Computed values

[vdW-DF3-opt1] monoclinic AlCsTe2 (space group C2/c) (remark: doubtful: it includes the strain energy of another functional's geometry): ΔEf = -0.85 eV atom⁻¹
[HSE06 hybrid DFT] hexagonal Al3Y2Zn (space group P6_3/mmc): ΔEf = -0.52 eV atom⁻¹
[PET-OMAD-S (machine-learned potential)] Hg2SiSeS3 (space group P1): ΔEf = -0.38 eV atom⁻¹
[PET-MAD-S 1.6 (machine-learned potential)] hexagonal CsLaTe2 (space group P6_3/mmc): ΔEf = -1.81 eV atom⁻¹
[DFT-LDA] scheelite-type YAsO4 (space group I41/a): ΔEf = -2.73 eV atom⁻¹
[DFT (PBEsol)] orthorhombic ordered Cs2AuSb0.5P0.5 (space group Amm2): ΔEf = -0.48 eV atom⁻¹
[vdW-DF-cx] trigonal S4Se2Sn2Ti (space group P-3m1) (remark: doubtful: it includes the strain energy of another functional's geometry): ΔEf = -0.83 eV atom⁻¹
[WC] cubic FeNbO6Pb2 (space group Fm-3m) (remark: not the ground state; doubtful: it includes the strain energy of another functional's geometry): ΔEf = -1.73 eV atom⁻¹
[r2SCAN meta-GGA] ZnCdAt4 (space group I-4), 1 + 1 superlattice: ΔEf = -0.81 eV atom⁻¹
[DFT (PBEsol)] monoclinic Bi3Sc6Se2Te (space group C2/m): ΔEf = -1.10 eV atom⁻¹
[r2SCAN meta-GGA] trigonal Bi2CeCu3 (space group P-3m1): ΔEf = -0.14 eV atom⁻¹
[DFT (PBEsol)] cubic F6InTa (space group Fm-3m): ΔEf = -2.89 eV atom⁻¹
[PET-MAD-S 1.6 (machine-learned potential)] monoclinic AgGaMgSe3 (space group Cm): ΔEf = -0.82 eV atom⁻¹
[optB86b-vdW] trigonal ordered Zr0.5Ti0.5SnC2 (space group P3m1) (remark: doubtful: it includes the strain energy of another functional's geometry): ΔEf = 0.30 eV atom⁻¹
[r2SCAN+rVV10] V4CrMn (space group P4/mmm): ΔEf = -0.08 eV atom⁻¹
[SevenNet-0 (machine-learned potential)] orthorhombic AgPd2Pt2Sr (space group Imm2): ΔEf = -0.42 eV atom⁻¹
[PET-MAD-S 1.6 (machine-learned potential)] tetragonal AgAu2W (space group P4/mmm): ΔEf = 0.22 eV atom⁻¹
[SOGGA] trigonal Cd5S2Te4Zn (space group P3m1): ΔEf = -0.38 eV atom⁻¹
[LAK] Fe2O3 (space group R-3c) (remark: doubtful: it includes the strain energy of another functional's geometry): ΔEf = -1.40 eV atom⁻¹ [measured: formation enthalpy -824.2 kJ/mol (α, 298 K)]
[PET-MAD-S 1.6 (machine-learned potential)] rhombohedral CaCd2S4Zn (space group R3m): ΔEf = -1.16 eV atom⁻¹
[r2SCAN+SOC] orthorhombic CMoN2Nb3 (space group Imm2): ΔEf = -0.82 eV atom⁻¹
[r2SCAN+D3(BJ)] trigonal Br6Cu2Th (space group P-31m): ΔEf = -1.35 eV atom⁻¹
[PET-MAD-S 1.6 (machine-learned potential)] KNaPbHgCl6 (space group R3): ΔEf = -1.51 eV atom⁻¹
[DFT (PBEsol)] orthorhombic Co2Fe3Zr (space group Imm2): ΔEf = -0.16 eV atom⁻¹
[HSE06 hybrid DFT] rhombohedral N2VY (space group R-3m): ΔEf = -1.26 eV atom⁻¹
[DFT-LDA] PbMg3SeTe3 (space group P3m1) (remark: doubtful: it includes the strain energy of another functional's geometry): ΔEf = -0.71 eV atom⁻¹
[AM05] tetragonal Ga2MgTi (space group P4/mmm): ΔEf = -0.36 eV atom⁻¹
[PET-MAD-S 1.6 (machine-learned potential)] rhombohedral As2Li4Zn (space group R-3m): ΔEf = -0.68 eV atom⁻¹
[HSE06 hybrid DFT] trigonal C2VW (space group P31m): ΔEf = 0.04 eV atom⁻¹
[r2SCAN meta-GGA] AlSbO4 (space group Cmmm): ΔEf = -2.38 eV atom⁻¹
[optB88-vdW] monoclinic F6NO2P (space group C2/m): ΔEf = -1.96 eV atom⁻¹
[PET-OMat-S (machine-learned potential)] orthorhombic ordered Ba0.5Sr0.5PdGaSn2 (space group Amm2): ΔEf = -0.62 eV atom⁻¹